r²SCAN+rVV10 run on (110) surface of silicon with every outermost atom terminated by a single hydrogen atom, etch step H2O2(g) → H2O (near the surface, with no covalent bond to it) + O (on the site's own Si and its neighbour Si), with the surface's Si-Si parted (the first reaction of H2O2 near the Si-Si back bond of (*Si)(*SiH)2Si(OH)), A_cell = 1.25 nm² finished: change in zero-point energy from the adsorbed reactant to the transition state = -0.05 eV, transition-state ZPVE relative to that of the separated reactants = 0.02 eV, change in zero-point energy upon adsorption, before reaction = 0.07 eV, change in zero-point energy from the separated reactants to the product = 0.08 eV
r²SCAN+rVV10 run on α-cristobalite SiO2(101) with 2.4 OSiMe3 and 2.4 OH per nm², reaction O-H* + SiMe3(NMe2) → O-SiMe3* + HNMe2 (first ligand exchange), in-plane supercell area 1.63 nm² finished: difference in zero-point energy between the transition state and the adsorbed state = 0.03 eV, change in the transition-state energy on including ZPE, versus separated reactants = 0.04 eV, change in zero-point energy on adsorption, before reaction = 0.00 eV, change in zero-point energy from the separated reactants to the separated products = 0.06 eV